DFT results

## heavily tin-doped GaN (P63mc, 2.78% of the nitrogen replaced, 1.2×10²¹ dopant atoms/cm³), periodic neutral impurities, r2SCAN lattice of the undoped host, spin-orbit coupling neglected
DFT-r2SCAN results
remark: not checked against measurements
percentage contribution of tin to the conduction band minimum (CBM): 1.0 %
CBM exchange splitting ΔEex (minority − majority): 0.016 eV